Computed values

| formula | space group | system | theory | remark | E_surf [J m⁻²] |
|---|---|---|---|---|---|
| ZrNi2As (1 0 0) surface | Fm-3m, #225 | another termination, nonmagnetic calculation | GGA-PBE | perhaps lowered by a distortion | 1.3 |
| NbP | I41md | (103) surface | r²SCAN | - | 2.3 |
| PaHfTc2 (2 1 0) surface | Fm-3m, #225 | - | r2SCAN+rVV10 | - | 2.2 |
| La2Pt2Cd | P4/mbm | (201) surface | GGA-PBE | - | 0.8 |
| Pt3In3Ga4 (1 1 0) surface | Im-3m, #229 | alternative slab cut | r2SCAN+rVV10 | - | 1.2 |
| Mg2Ag (0 0 1) surface | I4/mmm, #139 | - | r²SCAN | - | 0.8 |
| Er3Pt2 (1 0 1) surface | I4/mcm, #140 | - | r²SCAN | - | 1.2 |
| BaSnS3 (0 1 0) surface | Pnma, #62 | - | r2SCAN+rVV10 | - | 0.6 |
| orthorhombic lanthanum gallate (1 0 0) surface | Pnma, #62 | - | r²SCAN | - | 1.4 |
| Pt2Au (1 1 1) surface | Fd-3m, #227 | alternative slab cut | GGA-PBE | perhaps lowered by a distortion | 1.0 |
| Ca2Ir (1 1 0) surface | I4/mcm, #140 | - | GGA-PBE | - | 0.8 |
| Ag2ZrCl6 (0001) surface | P-31m, #162 | - | r2SCAN+rVV10 | - | 0.1 |
| CaScGe2 (1 0 -2) surface | P2_1/m, #11 | - | r²SCAN | - | 1.0 |
| HgCl2 (mercury(II) chloride) | P-3m1, #164 | (0001) face | rev-vdW-DF2 | - | 0.1 |
| Sm2Hf2O7 pyrochlore (1 1 0) surface | - | - | r²SCAN | - | 1.5 |
| AcRh3B (1 1 0) surface | Pm-3m, #221 | - | r2SCAN+rVV10 | - | 2.0 |